First-principles data

Compound, Space group, Case, Theory, Remark, Result
cubic double perovskite NbAlSr₂O₆, -, evaluated at temperature T = 600 K, r²SCAN, -, percentage of the inverse lifetime of heat-carrying phonons due to four-phonon collisions 27; percentage contribution of tunneling to thermal conductivity 23
cassiterite (SnO₂), -, "Gd on the Sn site (Gd_Sn), in the growth limit that most favours this defect", r²SCAN with HSE06 band edges, further charges may be stable, ΔEf(q = +1) with the Fermi energy at the VBM 3.42 eV; ΔEf(q = 0) with the Fermi energy at the VBM 3.25 eV; ΔEf(q = -1) with the Fermi energy at the VBM 4.13 eV
Co₅Si (cobalt silicide), #65, -, r²SCAN with spin–orbit coupling, -, magnetic anisotropy energy density 0.070 MJ/m³; E_MAE 0.0057 meV per magnetic atom; magnetocrystalline anisotropy field μ₀H_A 0.12 T; magnetic hardness parameter 0.20; upper bound on (BH)_max 130 kJ/m³
glassy CoZrMoSi (atomic ratio Co:Zr:Mo:Si = 60:12:8:20), -, -, r²SCAN, a learned potential made the glass; the density missed its lab check, mean coordination by solid-angle shells 12.190; mean bond length by solid-angle shells 2.611 Å
strontianite (SrCO₃), #62, evaluated at temperature T = 300 K, r²SCAN, -, wavenumber below which vibrational modes carry 90% of the heat current 188 cm^-1
Ga₂MnAsO₈, #65, -, HSE, -, maximum absolute local magnetic moment on Mn (atomic-sphere integration) 2.71 μB; maximum absolute local magnetic moment on O (atomic-sphere integration) 0.56 μB
Rh-Cu-Au compound RhCu₂Au, #123, 197Au Mössbauer spectrum, r²SCAN, -, gold quadrupole splitting Δ 0.69 mm/s; EFG Vzz (Au) 6.49 ×10²¹ V/m²; EFG asymmetry (Au) 0.00
IrMoSe₄ (iridium molybdenum selenide), #1, -, HSE, -, calculated lowest direct bandgap 1.35 eV; calculated band gap with SOC 1.16 eV; calculated minimum vertical band gap in the presence of SOC 1.22 eV
Y-Ti-Pt-In compound Y₂TiPt₂In₃, #38, -, r²SCAN, -, EFG Vzz (Pt) 22.9 ×10²¹ V/m²; EFG asymmetry (Pt) 0.40
AlGaMgTe₂Se₂, #5, -, r²SCAN+rVV10, -, 1D u_rms(Mg) at 298 K 0.129 angstrom; 1D u_rms(Ga) at 298 K 0.111 angstrom; 1D u_rms(Al) at 298 K 0.113 angstrom; 1D u_rms(Te) at 298 K 0.113 angstrom; 1D u_rms(Se) at 298 K 0.113 angstrom
Ni-Rh compound NiRh₃, #47, -, r²SCAN with spin–orbit coupling, -, orbital magnetic moment of nickel with spins along the b axis 0.064 μB
SrMgPt2Al2, P-3m1, -, r²SCAN, -, EFG Vzz (Pt) 14.4 ×10²¹ V/m²; EFG asymmetry (Pt) 0.00